Relaxed structures from a DFT study of these cases:
- C on Ga's site with added H near the interface of Si3N4 on the polar faces of GaN
- C on Ga's site near the interface of Si3N4 on the polar faces of GaN

They can include metastable forms and reference structures, such as a clean host or a free molecule. Learned potentials proposed many of the starting structures, and made any amorphous part.

A periodic cell (CGa74H21N146Si50, charge -2, net moment 1 μB), relaxed in HSE06:
292
Lattice="11.4786 0 0 -0.4415 11.4701 0 -0.2932 -0.2245 23.9293" pbc="T T T"
H 7.226 10.278 0.017
N 10.159 1.215 0.433
N 0.025 6.619 0.522
N 9.175 4.396 0.669
N 1.672 0.411 0.848
N 6.979 1.945 0.805
N 3.828 2.698 0.834
N 0.756 3.55 0.824
N 6.127 4.962 0.766
N 2.147 8.84 0.842
N 10.521 9.618 0.796
N 4.294 11.07 0.764
N 3.042 5.755 0.876
N 8.29 7.342 0.92
N 5.246 8.058 0.9
N 7.401 10.381 1.004
Ga 8.728 2.471 1.265
Ga 9.216 10.959 1.334
Ga 0.386 1.659 1.367
Ga 5.681 3.15 1.42
Ga 10.94 4.854 1.419
Ga 4.737 6.239 1.427
Ga 1.766 7.008 1.378
Ga 10.123 7.819 1.359
Ga 0.819 10.166 1.409
Ga 6.52 0.253 1.462
Ga 3.357 0.882 1.459
Ga 2.568 4.064 1.476
Ga 7.842 5.544 1.465
Ga 3.897 9.322 1.496
Ga 6.983 8.595 1.569
N 0.329 1.706 3.346
N 8.769 2.473 3.283
N 10.947 4.796 3.339
N 10.083 7.815 3.317
N 9.193 10.906 3.312
N 6.504 0.166 3.41
N 3.443 0.916 3.411
N 5.624 3.228 3.374
N 2.543 3.967 3.413
N 7.852 5.52 3.38
N 4.79 6.284 3.389
N 1.668 7.059 3.359
N 3.879 9.337 3.414
N 0.784 10.093 3.376
N 6.975 8.585 3.468
Ga 1.65 0.414 4.017
Ga 10.063 1.203 4.015
Ga 6.987 1.967 3.979
Ga 3.872 2.699 4.047
Ga 0.776 3.47 4.017
Ga 9.189 4.234 3.994
Ga 6.079 4.996 4.028
Ga 2.997 5.771 3.997
Ga -0.079 6.565 4.028
Ga 8.328 7.304 4.029
Ga 2.09 8.833 4.041
Ga 10.499 9.612 4.004
Ga 7.432 10.4 4.028
Ga 5.199 8.053 4.064
Ga 4.313 11.127 4.069
N 6.97 1.951 5.946
N 9.186 4.228 5.938
N 1.641 0.398 5.994
N 10.059 1.171 5.986
N 3.862 2.692 5.997
N 0.779 3.454 5.97
N 6.078 4.987 5.962
N 2.991 5.755 5.954
N -0.096 6.535 5.968
N 8.308 7.299 5.961
N 5.185 8.055 5.991
N 2.087 8.84 5.988
N 10.487 9.597 5.962
N 7.418 10.381 5.976
N 4.299 11.121 6.009
Ga 6.514 0.174 6.61
Ga 8.73 2.45 6.604
Ga 5.633 3.204 6.613
Ga 2.538 3.978 6.625
Ga 10.951 4.74 6.608
Ga 7.852 5.504 6.57
Ga 4.752 6.256 6.61
Ga 1.682 7.04 6.607
Ga 10.068 7.821 6.632
Ga 6.967 8.583 6.581
Ga 3.855 9.33 6.627
Ga 3.394 0.914 6.654
Ga 0.343 1.68 6.668
Ga 0.751 10.092 6.682
Ga 9.181 10.857 6.656
N 10.963 4.723 8.543
N 7.842 5.494 8.487
N 1.705 7.04 8.529
N 6.948 8.593 8.502
N 6.477 0.171 8.563
N 3.361 0.901 8.615
N 0.343 1.658 8.648
N 8.718 2.443 8.559
N 5.609 3.19 8.563
N 2.531 3.964 8.582
N 4.762 6.237 8.55
N 10.066 7.82 8.566
N 3.849 9.316 8.561
N 9.165 10.835 8.632
N 0.717 10.056 8.679
Ga 9.18 4.261 9.132
Ga 5.203 8.033 9.141
Ga 10.034 1.166 9.23
Ga 6.948 1.944 9.2
Ga 3.839 2.688 9.236
Ga 6.104 4.972 9.178
Ga 2.986 5.75 9.216
Ga -0.07 6.543 9.192
Ga 8.286 7.293 9.155
Ga 2.095 8.797 9.246
Ga 7.36 10.36 9.182
Ga 4.258 11.097 9.193
Ga 0.788 3.457 9.286
Ga 1.626 0.341 9.363
Ga 10.427 9.537 9.403
N 0.087 6.485 11.026
N 8.154 7.301 10.982
N 9.194 4.313 11.058
N 6.129 4.906 11.131
N 5.202 8.007 11.07
N 7.236 10.409 11.13
N 4.187 11.062 11.137
N 9.981 1.193 11.175
N 6.951 1.942 11.174
N 3.836 2.667 11.195
N 3.059 5.72 11.156
N 2.188 8.755 11.19
N 0.797 3.413 11.293
N 1.608 0.245 11.371
N 10.005 9.563 11.49
Ga 10.965 4.867 11.63
Ga 6.984 8.556 11.625
Ga 6.354 0.165 11.717
Ga 8.732 2.576 11.706
Ga 7.881 5.633 11.68
Ga 4.827 6.211 11.698
Ga 3.938 9.233 11.737
Ga 5.606 3.176 11.763
Ga 1.701 6.972 11.783
Ga 3.385 0.888 11.901
Ga 0.283 1.604 11.901
Ga 2.576 4.001 11.918
Ga 8.861 11.026 11.9
Ga 1.016 9.862 12.229
C 10.697 8.903 12.428
N 10.173 8.115 13.439
H 3.716 1.109 13.482
H 0.102 1.479 13.454
N 6.072 0.051 13.573
N 8.923 3.035 13.561
N 10.827 5.309 13.588
N 8.22 5.931 13.603
N 5.092 6.096 13.607
N 7.001 8.38 13.562
N 1.507 7.162 13.746
N 2.971 4.3 13.799
N 4.137 8.661 13.764
N 8.984 0.053 13.94
N 5.561 3.135 13.879
H 0.034 4.673 14.019
Si 8.47 7.588 13.987
H 6.544 3.368 14.056
Si 9.198 4.669 14.071
H 4.348 9.608 14.109
N 1.772 9.838 14.091
Si -0.114 6.934 14.189
Si 5.569 7.613 14.179
H 0.459 2.705 14.41
Si 4.574 4.663 14.351
H 9.301 11.03 14.448
Si 2.503 8.329 14.523
Si 5.573 1.373 14.594
Si 6.933 11.237 14.626
Si 8.819 1.786 14.712
N 0.573 3.43 15.124
N 7.245 1.426 15.292
Si 2.199 3.93 15.259
Si 0.996 10.619 15.304
N 1.559 0.834 15.517
N 9.232 4.375 15.733
N 8.573 8.002 15.736
N 10.751 10.648 15.663
N 4.668 0.489 15.939
N 10.117 1.862 15.882
N 3.387 2.766 15.856
N -0.355 6.866 15.949
N 5.772 7.66 15.902
N 6.6 10.218 15.924
Si 10.636 3.488 16.137
N 4.718 4.856 16.088
Si -0.078 0.822 16.242
N 2.876 8.025 16.213
Si 3.046 1.208 16.299
H 9.116 5.161 16.357
N 1.968 5.276 16.392
Si 7.104 8.637 16.386
Si 9.844 7.649 16.84
Si 4.46 7.936 16.915
N 1.355 10.062 16.947
Si 5.294 10.89 16.927
Si 4.552 3.371 16.985
H 6.422 2.076 17.053
Si 0.507 5.795 17.108
Si 3.462 5.423 17.196
Si -0.309 10.231 17.301
N 4.303 9.582 17.541
N 11.086 4.252 17.576
Si 2.571 9.16 17.614
N 5.708 2.384 17.718
H 6.834 6.069 17.799
N 2.606 1.388 17.936
N 10.342 8.947 17.92
N -0.126 0.349 17.971
N 9.418 6.479 18.023
N 4.12 6.704 18.106
N 7.145 8.791 18.116
N 6.874 0.149 18.17
N 3.515 4.034 18.203
H 2.072 0.643 18.352
N 0.624 6.778 18.55
H 8.752 2.173 18.662
Si 7.956 6.02 18.749
Si 2.698 2.759 18.941
Si 7.401 10.385 18.858
Si 10.083 3.917 19.015
Si 5.927 1.303 19.145
N 9.673 2.238 19.083
N 8.376 4.459 19.307
Si 10.585 6.543 19.326
N 2.149 8.845 19.337
Si 10.392 0.716 19.392
N 9.007 10.699 19.474
Si 10.131 9.319 19.618
Si 6.533 8.145 19.684
Si 4.303 6.288 19.82
N 5.003 -0.046 19.939
Si 1.618 7.273 19.924
N 1.319 3.05 19.954
N 10.949 5.009 20.037
N 3.84 2.309 20.117
N 5.444 4.916 20.177
N 7.521 6.871 20.205
N 2.581 5.874 20.256
N 9.909 7.789 20.283
N 4.93 7.941 20.255
N 6.664 9.769 20.288
N 6.426 2.506 20.351
Si 7.127 4.083 20.419
N 2.165 0.328 20.49
Si 1.133 4.671 20.602
N -0.001 9.902 20.564
Si 1.746 10.071 20.565
Si 3.796 0.744 20.791
Si 4.922 3.373 20.762
Si 4.808 9.754 20.784
Si 1.149 1.611 21.033
N 11.013 0.95 21.096
H -0.355 10.724 21.07
Si 8.71 7.374 21.443
N 0.704 7.36 21.526
H 0.16 8.221 21.482
N 3.165 9.895 21.649
Si 7.282 10.1 21.897
N 8.388 0.28 22.126
N 7.372 4.32 22.159
N 0.771 4.825 22.303
N 9.552 6.026 22.332
N 8.212 8.743 22.287
N 4.53 3.629 22.413
N 5.55 10.159 22.377
H 7.593 0.819 22.483
N 4.09 0.939 22.466
Si 9.836 1.243 22.505
N 1.689 2.306 22.519
N 10.129 3.029 22.507
H 5.493 6.108 22.571
Si -0.165 6.234 22.636
Si 8.976 4.392 22.832
Si 4.067 10.827 22.95
Si 3.433 2.4 23.045
Si 0.381 3.344 23.034
Si 5.795 4.713 22.951
H 10.163 9.386 23.706
H 7.948 7.265 23.841
H 4.992 7.88 23.812
H 1.901 8.617 23.752

A periodic cell (CGa74H22N146Si50, charge +1, net moment 1 μB), relaxed in r2SCAN:
293
Lattice="11.4786 0 0 -0.4415 11.4701 0 -0.2932 -0.2245 23.9293" pbc="T T T"
H 7.28 10.278 0.029
N 10.166 1.228 0.449
N 0.038 6.627 0.543
N 9.188 4.402 0.688
N 1.696 0.425 0.848
N 7.002 1.958 0.811
N 3.848 2.708 0.845
N 0.769 3.564 0.839
N 6.141 4.974 0.773
N 2.179 8.85 0.839
N 10.548 9.63 0.794
N 4.31 11.086 0.785
N 3.07 5.769 0.877
N 8.315 7.35 0.937
N 5.278 8.072 0.908
N 7.431 10.394 1.02
Ga 8.748 2.493 1.258
Ga 9.243 10.967 1.328
Ga 0.412 1.672 1.359
Ga 5.701 3.165 1.416
Ga 10.956 4.869 1.422
Ga 4.765 6.255 1.426
Ga 1.793 7.021 1.365
Ga 10.145 7.833 1.355
Ga 0.852 10.175 1.392
Ga 6.54 0.262 1.451
Ga 3.382 0.895 1.461
Ga 2.592 4.077 1.469
Ga 7.854 5.555 1.469
Ga 3.93 9.332 1.5
Ga 7.011 8.607 1.574
N 0.368 1.722 3.343
N 8.811 2.49 3.283
N 10.979 4.814 3.347
N 10.121 7.831 3.323
N 9.233 10.921 3.313
N 6.549 0.179 3.412
N 3.487 0.932 3.415
N 5.67 3.248 3.382
N 2.586 3.984 3.412
N 7.891 5.537 3.392
N 4.837 6.303 3.4
N 1.71 7.075 3.358
N 3.927 9.348 3.423
N 0.827 10.107 3.369
N 7.021 8.599 3.48
Ga 1.695 0.431 3.994
Ga 10.105 1.219 4.001
Ga 7.027 1.98 3.965
Ga 3.917 2.717 4.034
Ga 0.819 3.488 3.994
Ga 9.222 4.253 3.992
Ga 6.124 5.015 4.035
Ga 3.044 5.788 3.979
Ga -0.034 6.583 4.016
Ga 8.368 7.32 4.028
Ga 2.137 8.848 4.024
Ga 10.545 9.63 3.984
Ga 7.471 10.411 4.024
Ga 5.249 8.07 4.072
Ga 4.359 11.143 4.063
N 7.025 1.966 5.944
N 3.054 5.774 5.947
N 1.701 0.422 5.977
N 10.107 1.193 5.975
N 3.925 2.716 5.99
N 0.834 3.473 5.952
N 9.226 4.255 5.953
N 6.152 5.015 5.986
N -0.038 6.549 5.969
N 8.368 7.326 5.978
N 5.256 8.079 6.015
N 2.148 8.857 5.979
N 10.542 9.617 5.953
N 7.472 10.39 5.988
N 4.359 11.139 6.011
Ga 6.573 0.19 6.606
Ga 3.458 0.94 6.629
Ga 0.396 1.699 6.629
Ga 8.78 2.467 6.595
Ga 5.694 3.225 6.601
Ga 2.598 3.995 6.597
Ga 11.004 4.746 6.575
Ga 7.914 5.547 6.599
Ga 4.811 6.277 6.602
Ga 1.75 7.058 6.574
Ga 10.133 7.842 6.6
Ga 7.035 8.6 6.61
Ga 3.913 9.351 6.617
Ga 0.816 10.117 6.638
Ga 9.236 10.88 6.633
N 11.026 4.721 8.525
N 1.776 7.049 8.513
N 6.555 0.178 8.573
N 3.444 0.932 8.593
N 0.401 1.678 8.607
N 8.78 2.468 8.557
N 5.691 3.228 8.56
N 2.601 3.982 8.561
N 7.932 5.587 8.569
N 4.829 6.264 8.551
N 10.174 7.832 8.563
N 7.049 8.595 8.581
N 3.911 9.331 8.562
N 0.8 10.088 8.634
N 9.238 10.854 8.615
Ga 9.242 4.272 9.129
Ga 0.022 6.514 9.071
Ga 5.258 8.058 9.138
Ga 10.102 1.187 9.211
Ga 7.008 1.963 9.195
Ga 3.919 2.716 9.222
Ga 0.865 3.454 9.238
Ga 6.17 5.008 9.169
Ga 3.061 5.758 9.187
Ga 8.431 7.375 9.198
Ga 2.151 8.817 9.219
Ga 7.448 10.394 9.21
Ga 4.325 11.118 9.181
Ga 1.703 0.385 9.294
Ga 10.531 9.576 9.325
N 0.145 6.416 10.975
N 9.237 4.337 11.057
N 6.233 5.013 11.125
N 3.087 5.741 11.133
N 5.27 8.033 11.076
N 4.26 11.072 11.12
N 10.064 1.2 11.158
N 7.003 1.967 11.164
N 3.923 2.71 11.18
N 0.87 3.431 11.249
N 8.593 7.59 11.221
N 2.144 8.78 11.18
N 7.389 10.43 11.178
N 1.659 0.307 11.28
H 10.915 7.104 11.314
N 10.344 9.461 11.475
Ga 6.438 0.184 11.729
Ga 8.779 2.554 11.704
Ga 11.015 4.75 11.659
Ga 7.973 5.665 11.731
Ga 4.853 6.235 11.71
Ga 6.976 8.649 11.723
Ga 3.93 9.265 11.744
Ga 5.691 3.226 11.783
Ga 1.783 6.98 11.806
Ga 3.45 0.91 11.877
Ga 0.355 1.638 11.88
Ga 2.638 4.001 11.921
C 9.776 8.175 11.941
Ga 9.062 11.001 11.94
Ga 0.895 9.983 12.066
H 3.635 1.081 13.447
H 0.197 1.477 13.417
N 9.883 7.897 13.364
N 6.077 0.043 13.562
N 8.941 2.973 13.55
N 10.763 5.248 13.55
N 8.069 5.806 13.644
N 5.005 6.109 13.607
N 6.92 8.311 13.587
N 1.378 7.146 13.691
N 4.026 8.687 13.74
N 2.942 4.289 13.788
N 5.566 3.15 13.875
N 9.002 0.01 13.954
H -0.036 4.621 14.03
N 1.522 9.799 13.973
H 6.536 3.403 14.104
Si 9.135 4.596 14.083
Si -0.254 6.895 14.148
Si 8.325 7.458 14.109
H 4.229 9.626 14.122
Si 5.451 7.621 14.204
H 0.419 2.689 14.414
Si 4.541 4.659 14.363
Si 2.359 8.337 14.487
H 9.3 10.989 14.514
Si 5.594 1.364 14.609
Si 6.933 11.208 14.631
Si 8.823 1.742 14.724
N 0.524 3.439 15.104
Si 2.155 3.92 15.249
N 7.248 1.405 15.298
Si 0.875 10.616 15.26
N 1.505 0.822 15.505
N 9.19 4.348 15.741
N 10.651 10.662 15.675
N 3.344 2.755 15.843
N 8.47 7.925 15.792
N 4.639 0.48 15.91
N 10.091 1.857 15.908
N -0.434 6.862 15.913
N 5.68 7.662 15.906
N 6.558 10.194 15.921
N 4.687 4.847 16.089
Si 10.605 3.481 16.157
N 2.787 8.049 16.163
Si -0.116 0.821 16.287
Si 3.002 1.194 16.283
H 9.035 5.133 16.362
N 1.931 5.284 16.36
Si 7.022 8.616 16.427
Si 9.783 7.626 16.863
Si 4.359 7.936 16.904
N 1.272 10.039 16.892
Si 5.248 10.88 16.927
Si 4.513 3.358 16.986
H 6.413 2.096 17.077
Si 0.475 5.799 17.094
Si 3.415 5.407 17.197
Si -0.379 10.216 17.301
N 4.227 9.587 17.524
N 11.067 4.247 17.581
Si 2.492 9.178 17.604
N 5.671 2.379 17.723
H 6.795 6.054 17.817
N 2.578 1.364 17.928
N 10.275 8.936 17.925
N -0.153 0.332 18.002
N 9.38 6.455 18.039
N 4.039 6.708 18.095
N 7.085 8.779 18.137
N 6.837 0.133 18.168
N 3.459 4.016 18.19
H 2.049 0.615 18.35
N 0.586 6.783 18.534
H 8.725 2.161 18.688
Si 7.916 6.002 18.77
Si 2.655 2.739 18.942
Si 7.362 10.375 18.875
Si 10.06 3.906 19.034
N 9.649 2.226 19.107
Si 5.897 1.287 19.154
N 8.35 4.441 19.317
Si 10.554 6.531 19.332
N 2.094 8.859 19.33
Si 10.356 0.701 19.422
N 8.968 10.69 19.497
Si 10.093 9.308 19.639
Si 6.495 8.131 19.709
Si 4.262 6.283 19.82
N 4.968 -0.059 19.949
Si 1.585 7.276 19.919
N 1.28 3.032 19.965
N 10.927 5.003 20.047
N 3.806 2.308 20.119
N 5.413 4.909 20.161
N 7.492 6.864 20.228
N 2.542 5.867 20.25
N 9.884 7.775 20.293
N 4.886 7.929 20.26
N 6.633 9.759 20.309
N 6.398 2.486 20.363
Si 7.111 4.054 20.429
N 2.135 0.324 20.509
Si 1.113 4.663 20.605
N -0.041 9.896 20.588
Si 1.708 10.069 20.586
Si 3.768 0.745 20.799
Si 4.891 3.375 20.758
Si 4.772 9.74 20.801
N 10.982 0.94 21.135
Si 1.123 1.602 21.059
H -0.4 10.71 21.104
N 0.688 7.372 21.542
Si 8.689 7.371 21.46
H 0.145 8.234 21.506
N 3.13 9.878 21.674
Si 7.254 10.096 21.913
N 8.359 0.286 22.152
N 7.363 4.309 22.17
N 0.764 4.832 22.314
N 8.201 8.746 22.31
N 4.518 3.637 22.419
N 9.544 6.03 22.357
N 5.525 10.145 22.4
H 7.56 0.822 22.514
N 4.076 0.938 22.475
Si 9.8 1.258 22.505
N 1.676 2.303 22.54
N 10.121 3.034 22.523
H 5.493 6.119 22.576
Si -0.168 6.241 22.643
Si 8.969 4.397 22.838
Si 0.382 3.355 23.045
Si 5.789 4.721 22.952
Si 4.049 10.825 22.962
Si 3.431 2.404 23.053
H 1.945 8.628 23.746
H 10.184 9.392 23.701
H 5.026 7.901 23.817
H 7.966 7.274 23.855

A periodic cell (CGa74H22N146Si50, charge +3, net moment 1 μB), relaxed in r2SCAN:
293
Lattice="11.4786 0 0 -0.4415 11.4701 0 -0.2932 -0.2245 23.9293" pbc="T T T"
H 7.253 10.308 0.019
N 10.166 1.233 0.447
N 0.037 6.641 0.539
N 9.185 4.413 0.688
N 6.992 1.974 0.807
N 3.845 2.724 0.842
N 0.758 3.588 0.841
N 6.133 4.994 0.764
N 2.179 8.867 0.823
N 10.54 9.647 0.774
N 4.309 11.091 0.78
N 3.063 5.786 0.874
N 8.306 7.367 0.926
N 5.268 8.086 0.904
N 1.684 0.47 1.03
N 7.423 10.407 1.01
Ga 8.73 2.519 1.253
Ga 10.131 7.841 1.344
Ga 9.226 10.982 1.321
Ga 0.323 1.77 1.398
Ga 5.706 3.196 1.414
Ga 10.944 4.904 1.421
Ga 4.758 6.27 1.424
Ga 1.784 7.03 1.366
Ga 0.827 10.112 1.398
Ga 6.548 0.278 1.452
Ga 3.479 0.937 1.487
Ga 2.585 4.1 1.472
Ga 7.847 5.573 1.461
Ga 3.93 9.34 1.506
Ga 7.002 8.621 1.566
N 0.36 1.756 3.349
N 8.801 2.521 3.278
N 10.967 4.85 3.348
N 10.11 7.866 3.315
N 0.824 10.152 3.35
N 9.221 10.952 3.303
N 6.538 0.205 3.409
N 3.477 0.961 3.414
N 5.657 3.277 3.377
N 2.569 4.02 3.418
N 7.877 5.566 3.388
N 4.815 6.332 3.403
N 1.69 7.11 3.358
N 3.912 9.374 3.427
N 7.007 8.624 3.474
Ga 1.687 0.472 4.014
Ga 10.081 1.248 4.001
Ga 7.014 2.009 3.961
Ga 3.906 2.763 4.036
Ga 0.803 3.541 4.012
Ga 9.21 4.286 3.992
Ga 6.107 5.047 4.031
Ga 3.023 5.829 3.994
Ga -0.052 6.619 4.024
Ga 8.354 7.349 4.024
Ga 2.131 8.87 4.036
Ga 10.526 9.664 3.976
Ga 7.458 10.434 4.02
Ga 5.24 8.094 4.076
Ga 4.356 11.162 4.069
N 7.006 1.997 5.936
N 10.539 9.672 5.938
N 1.691 0.478 5.971
N 10.095 1.241 5.963
N 3.901 2.763 5.984
N 0.801 3.535 5.971
N 9.212 4.295 5.956
N 6.118 5.053 5.982
N 3.009 5.834 5.971
N -0.074 6.603 5.982
N 8.351 7.361 5.978
N 5.24 8.113 6.021
N 2.125 8.888 5.992
N 7.46 10.418 5.983
N 4.344 11.173 6.01
Ga 6.564 0.219 6.603
Ga 3.454 0.986 6.625
Ga 0.378 1.753 6.628
Ga 8.758 2.506 6.583
Ga 5.677 3.258 6.591
Ga 2.576 4.044 6.601
Ga 10.972 4.814 6.609
Ga 7.885 5.575 6.581
Ga 4.778 6.316 6.607
Ga 1.691 7.102 6.625
Ga 10.107 7.91 6.597
Ga 7.02 8.63 6.61
Ga 3.898 9.384 6.619
Ga 0.811 10.175 6.634
Ga 9.222 10.931 6.616
N 8.75 2.506 8.538
N 5.671 3.253 8.547
N 7.884 5.597 8.546
N 6.554 0.193 8.571
N 3.458 0.988 8.58
N 0.39 1.753 8.603
N 2.574 4.04 8.563
N 10.974 4.827 8.592
N 4.768 6.303 8.563
N 1.654 7.104 8.608
N 10.115 7.967 8.566
N 7.039 8.611 8.596
N 3.895 9.359 8.565
N 0.821 10.183 8.612
N 9.226 10.933 8.584
Ga 9.185 4.292 9.131
Ga 6.114 5.034 9.148
Ga 5.242 8.088 9.143
Ga 10.087 1.254 9.193
Ga 6.985 1.984 9.184
Ga 3.9 2.774 9.212
Ga 0.835 3.536 9.23
Ga 2.988 5.819 9.202
Ga -0.135 6.641 9.173
Ga 8.404 7.356 9.153
Ga 2.13 8.888 9.226
Ga 7.462 10.415 9.195
Ga 4.321 11.152 9.173
Ga 1.722 0.48 9.283
Ga 10.557 9.729 9.308
N 10.068 1.291 11.131
N 9.159 4.311 11.063
N 6.112 5.005 11.106
N 5.306 8.04 11.081
N 4.276 11.092 11.111
N 6.976 1.953 11.156
N 3.893 2.797 11.168
N 0.828 3.558 11.229
N 2.925 5.846 11.153
N 11.068 6.74 11.212
N 8.673 7.312 11.181
N 2.136 8.854 11.185
N 7.472 10.389 11.172
N 1.755 0.489 11.269
N 10.621 9.961 11.373
Ga 6.473 0.145 11.715
Ga 8.741 2.54 11.709
Ga 10.908 4.757 11.685
Ga 4.755 6.267 11.71
Ga 7.05 8.608 11.721
Ga 3.958 9.281 11.748
Ga 5.657 3.214 11.79
Ga 7.821 5.507 11.765
Ga 1.623 7.116 11.831
C 9.907 7.232 11.848
H 10.369 9.069 11.775
Ga 3.521 1.003 11.861
Ga 0.359 1.728 11.855
Ga 2.595 4.074 11.937
Ga 9.112 11.102 11.924
Ga 1.013 10.194 12.046
N 9.935 7.527 13.198
H 3.823 1.143 13.449
H 0.205 1.525 13.387
N 6.1 -0.029 13.539
N 8.936 2.917 13.557
N 10.795 5.111 13.593
N 4.987 6.082 13.593
N 6.96 8.226 13.556
N 8.043 5.696 13.665
N 1.404 7.121 13.724
N 4.061 8.669 13.731
N 2.939 4.258 13.799
N 9.027 -0.016 13.94
N 5.574 3.126 13.856
H -0.034 4.427 14.041
N 1.581 9.803 13.955
H 6.541 3.367 14.101
Si 9.131 4.509 14.124
Si 8.325 7.345 14.091
H 4.272 9.605 14.117
Si -0.169 6.72 14.206
Si 5.467 7.582 14.192
Si 4.546 4.625 14.359
H 0.459 2.606 14.477
Si 2.399 8.332 14.489
H 9.326 10.962 14.498
Si 5.563 1.305 14.563
Si 6.95 11.176 14.617
Si 8.823 1.696 14.735
N 0.549 3.367 15.156
N 7.237 1.361 15.271
Si 2.176 3.873 15.271
Si 0.912 10.585 15.254
N 1.523 0.79 15.498
N 8.53 7.895 15.736
N 10.682 10.61 15.657
N 3.375 2.713 15.84
N 9.202 4.285 15.779
N 4.647 0.425 15.896
N 10.095 1.802 15.914
N -0.408 6.779 15.93
N 5.721 7.623 15.889
N 6.593 10.154 15.902
N 4.707 4.812 16.082
Si 10.62 3.418 16.195
N 2.824 8.017 16.154
Si -0.1 0.772 16.277
Si 3.021 1.155 16.286
H 9.042 5.069 16.4
N 1.951 5.243 16.373
Si 7.065 8.581 16.404
Si 9.811 7.575 16.858
Si 4.399 7.899 16.898
N 1.304 10 16.882
Si 5.276 10.843 16.914
Si 4.54 3.321 16.984
H 6.421 2.04 17.059
Si 0.501 5.732 17.129
Si 3.443 5.373 17.197
Si -0.349 10.169 17.288
N 4.265 9.546 17.521
N 11.088 4.197 17.61
Si 2.528 9.144 17.6
N 5.693 2.335 17.715
H 6.81 6.01 17.818
N 2.586 1.334 17.929
N 10.299 8.89 17.907
N -0.135 0.285 17.991
N 9.393 6.414 18.034
N 4.069 6.676 18.09
N 7.122 8.738 18.118
N 6.857 0.095 18.157
N 3.485 3.981 18.189
H 2.041 0.592 18.343
N 0.601 6.744 18.542
H 8.744 2.125 18.674
Si 7.929 5.966 18.773
Si 2.672 2.71 18.943
Si 7.384 10.338 18.86
Si 5.922 1.253 19.148
N 9.662 2.185 19.107
Si 10.072 3.867 19.058
N 8.368 4.409 19.33
Si 10.566 6.494 19.334
N 2.117 8.828 19.323
Si 10.37 0.659 19.408
N 8.987 10.649 19.485
Si 10.111 9.271 19.622
Si 6.512 8.1 19.697
Si 4.282 6.256 19.818
N 4.985 -0.086 19.95
Si 1.604 7.249 19.919
N 1.305 3.006 19.988
N 3.816 2.28 20.125
N 10.942 4.973 20.061
N 5.43 4.882 20.161
N 7.507 6.837 20.225
N 2.56 5.84 20.25
N 9.9 7.743 20.285
N 4.904 7.904 20.254
N 6.649 9.729 20.296
N 6.41 2.457 20.364
Si 7.121 4.026 20.432
N 2.144 0.297 20.513
Si 1.134 4.642 20.609
N -0.024 9.866 20.57
Si 1.724 10.04 20.573
Si 3.78 0.718 20.794
Si 4.904 3.348 20.752
Si 4.791 9.711 20.792
N 10.988 0.911 21.133
Si 1.127 1.57 21.058
H -0.39 10.676 21.087
N 0.706 7.351 21.542
Si 8.703 7.35 21.453
H 0.158 8.211 21.498
N 3.146 9.858 21.672
Si 7.274 10.071 21.9
N 8.368 0.267 22.144
N 7.362 4.297 22.172
N 0.785 4.81 22.321
N 8.225 8.729 22.307
N 4.519 3.625 22.413
N 9.556 6.013 22.355
N 5.545 10.124 22.396
H 7.559 0.809 22.469
N 4.072 0.919 22.48
Si 9.799 1.251 22.479
N 10.116 3.023 22.52
N 1.652 2.236 22.582
H 5.485 6.12 22.556
Si -0.155 6.226 22.636
Si 8.966 4.393 22.834
Si 5.786 4.726 22.937
Si 4.07 10.808 22.948
Si 3.442 2.397 23.046
Si 0.369 3.341 23.042
H 1.951 8.626 23.73
H 10.158 9.392 23.682
H 7.957 7.299 23.843
H 5.014 7.914 23.813
